Simulation summary

formula  symmetry  case  theory  electron affinity [eV]
CdPb3S2Se2 (11-20)  R-3m  10.4 Å slab  r²SCAN  4.0
CaLa2HfO6 (calcium lanthanum hafnium oxide)  P21/c  (010)-oriented surface, 9.0 Å slab  r²SCAN  1.8
PbSnS3  Pnma  (010) surface, 7.8 Å film  HISS  3.5
SnTe2  P-3m1  (0001) surface, 5.7 Å film  MS-PBEl  5.4
CdAg2P2S6  C2/c  nanosheet, 1 monolayer  r2SCAN+D4  3.8
Mg2CuInS4 (magnesium copper indium sulfide)  I-42m  (100)-oriented surface, 8.4 Å slab  PBEsol  3.9
Sr2SiO4 (strontium orthosilicate)  P21/m  (100)-oriented surface, 10.4 Å slab  HSE06  1.8
Ge2STe (110)  P21/m  9.9 Å slab  LDA  4.5